{"formula": "amorphous InGaZnO4", "case": "O atom (bonded to 1 Ga and 3 Zn; to 1 Ga and 2 Zn without the defect; 2.62 Å from the defect) at an O vacancy holding one H (charge -1; as H on metal; the missing O was bonded to 2 Ga and 1 Zn; nearest metals In at 2.0 Å, In at 2.1 Å, In at 2.4 Å, Ga at 2.8 Å and Ga at 3.5 Å)", "xc": "DFT-r2SCAN", "remark": "such values missed their lab check; a learned potential made the glass; it may ionize in a larger cell; metals trap two of the electrons, and in HSE06 such forms are almost never as stable as charge +1; the sign means little, as η is near 1", "¹⁷O C_Q [MHz]": -2.48, "electric field gradient asymmetry parameter": 0.93}
{"formula": "gas-phase protolysis Ni(tmeda)Cl2 + HI → Ni(tmeda)ClI + HCl", "case": "tmeda: tetramethylethylenediamine", "xc": "PBE0-D3(BJ)//ωB97X-D3(BJ)", "remark": "the same calculation in ωB97M-V missed its lab check on activation energies; the saddle lies below the separated products", "TS enthalpy relative to isolated reactants (triplet surface, T = 298 K) [kJ/mol]": -20.3}
{"formula": "Zn in hcp Ru at the symmetric tilt grain boundary with boundary plane (11-23) and rotation axis [1-100]", "case": "solute coverage of one atom per 0.83 nm²", "xc": "DFT-r2SCAN", "remark": "not checked against measurements; the host has moments that may be an artifact", "energy change on moving the solute from a substitutional site in bulk Ru to its most stable site on either fracture surface [eV]": -1.90}
{"formula": "outdiffusion of atomic carbon at the cobalt/silicon-terminated CoSi2(110) surface", "case": "1.2 C atoms/nm², from the most stable subsurface site within 2.15 Å of the surface to the most stable surface site", "xc": "r2SCAN+rVV10 on rescaled rev-vdW-DF2 geometries", "remark": "not checked against measurements; a lower route may have been missed", "overall activation energy (no ZPE) [eV]": 0.25}
{"formula": "gaseous RhF(OH)⁺", "case": "triplet, cation of: fluoro(hydroxo)rhodium", "xc": "B2GP-PLYP-D3(BJ)//ωB97X-D3(BJ)", "remark": "the singlet is spin-contaminated, so the true gap is probably about twice this", "ΔE_elec(singlet − triplet) [eV]": 0.31}
{"formula": "decomposition of chemisorbed or physisorbed AlFI2 to surface-bound AlFI and I on Al/Rh-terminated RhAl(110)", "xc": "rev-vdW-DF2", "TS Al···I distance (bond cleavage) [angstrom]": 3.92, "TS imaginary mode frequency with a frozen slab (absolute value) [1/cm]": 71, "net adsorbate charge at the transition state from Bader analysis [e]": 0.23, "zero-point energy correction to the forward activation energy [eV]": -0.01}
{"formula": "Ni diffusion along the Σ7 (321)[-111] symmetric tilt grain boundary in bcc W", "xc": "RPBE", "remark": "the same calculation in r2SCAN missed its lab check", "E_m of the Ni interstitial/interstitialcy along [-111] [eV]": 0.40, "E_m of the Ni interstitial/interstitialcy along [1-45] [eV]": 3.66}
{"formula": "Ti(OiPr)4 adsorbed on bare Cu(111)", "case": "adsorbed as the whole molecule, 0.67 per square nanometre", "xc": "rev-vdW-DF2", "shortest interfacial O-Cu bond, adsorbate O to substrate Cu [angstrom]": 2.37}
{"formula": "Tl3Ca", "sg": "Pm-3m", "case": "r2SCAN-optimized geometry", "xc": "LAK + Boltzmann transport with a constant relaxation time", "remark": "the same calculation in r2SCAN missed its lab check on Hall coefficients for a constant mean free path", "295 K ordinary Hall coeff. (low field, − for electrons, + for holes) [×10⁻¹⁰ m³/C]": -1.21}
{"formula": "gaseous GaMe2(NCO)⁺", "case": "doublet, cation of: (isocyanato)dimethylgallium", "xc": "ωB97X-D3(BJ)", "maximum Hirshfeld spin on an individual methyl ligand": 0.67, "Hirshfeld spin population on the isocyanato ligand": 0.09}
{"formula": "(221)/[1-10] STGB in C11b WSi2", "xc": "PBEsol + SOC + Landauer transport", "remark": "the same calculation in r2SCAN missed its lab check on pure metals' clean boundaries; sensitive to the cell, as the crystal has few channels", "Sharvin-corrected specific resistance [fΩ m²]": 17.1, "average reflection probability R [%]": 70.0, "specific Landauer conductance (per unit area) [×10¹⁵ S/m²]": 0.04083}
{"formula": "isolated neutral Ag–Pb atom pair", "case": "lowest-energy state found, separate α and β spatial orbitals", "xc": "scalar-relativistic Hartree-Fock", "remark": "unlike r2SCAN's", "N_α − N_β at R = 0.6 Å": 3, "N_α − N_β at R = 1.8 Å": 3, "N_α − N_β at R = 2 Å": 3, "N_α − N_β at R = 2.2 Å": 3, "N_α − N_β at R = 2.4 Å": 3}
{"formula": "bcc elemental iron", "case": "substitutional Au (Au_Fe)", "xc": "RPBE", "remark": "this method missed its lab check", "one third of the trace of the isotropic elastic dipole tensor, Tr(P)/3 (positive if the defect expands the lattice) [eV]": 14.0}
{"formula": "β-Si3N4 (0001) with surface densities of 6.0 nm⁻² for NH2 and 6.0 nm⁻² for NH", "case": "surface N atom (bonded to 2 H and Si, and to Zr of the adsorbate; 0.1 Å above the adsorbate-free surface's top heavy atom) beside the adsorbed product of the step N-Zr(NMe2)3* + NH3 → N-Zr(NH2)(NMe2)2* + HNMe2 (earlier: Zr(NMe2)4 binds at N-H and loses NMe2 as HNMe2), 0.67 nm⁻² coverage", "xc": "HSE06 ΔSCF on r2SCAN+rVV10 geometries", "remark": "its lab check passed, but had no case like this; the product may have lower forms", "N 1s core-electron binding energy (CEBE) from the adsorbate-free substrate's vacuum level on a scale anchored to one measured line [eV]": 402.60, "N 1s core-level shift with respect to the substrate line [eV]": 2.16}
{"formula": "amorphous In-Ga mixed oxide with a molar In-to-Ga ratio of 3:1", "case": "Ga atom (bonded to 4 O; 3.66 Å from the defect) at interstitial H (charge -1; as a hydroxyl; nearest metals In at 2.7 Å, In at 2.7 Å, In at 2.7 Å, Ga at 2.8 Å and In at 3.2 Å)", "xc": "DFT-r2SCAN", "remark": "not checked against measurements; a learned potential made the glass; metals trap two of the electrons, and in HSE06 such forms are almost never as stable as charge +1; includes a lasting rearrangement of the glass; without the cell's charged background, about 0.2 eV higher per unit of positive charge; with the core hole its sign may differ", "initial-state ΔBE(Ga 1s) vs. the Ga mean in the defect-free film [eV]": 0.21, "initial-state gallium 1s core-electron binding energy minus that of the same atom without the defect [eV]": 0.16}
{"formula": "clean (110) facet of Mo", "case": "bis(ethylcyclopentadienyl)ruthenium adsorbed on a full inhibitor layer of aniline (bound by aniline → C6H6N* + ½ H2; 2.6 per nm²), slab cell with a surface area of 1.54 nm²", "xc": "r2SCAN+rVV10", "closest H···H contact between the adsorbed molecule and the inhibitor layer [angstrom]": 2.12, "vertical distance of the precursor's Ru above the undisturbed layer's highest heavy atom [angstrom]": 4.6, "adsorbate net charge from Bader analysis [e]": 0.00}